Simulation summary

Compound  System  Functional  Remark  Interlayer binding energy per van der Waals gap [meV/Å^2]
AbbA-BccB-AbbA-stacked 3-layer GaS  stacking order: bottom → top, anions: uppercase  rev-vdW-DF2  not checked against measurements; this method probably binds layers somewhat too strongly  15.86
monolayer MoSe2 sandwiched between two WSe2 monolayers in AbA BcB AbA registry  site order bottom to top, uppercase = anion, coherently strained layers  optB86b-vdW  not checked against measurements; sensitive to the choice of valence shells  24.95